When the reaction RhCl(CO)2* → RhCl(CO)* + CO* on Rh(111) precovered with 11.9 H per nm² (1.01 nm² cell) is calculated with rev-vdW-DF2, the breaking Rh-C bond distance at the TS is 2.43 Å, the absolute value of the transition-state imaginary frequency, frozen slab is 118 1/cm, the Bader charge on the adsorbate in the transition state (net) is -0.37 e and the E_ZPE(TS) − E_ZPE(IS) is -0.03 eV.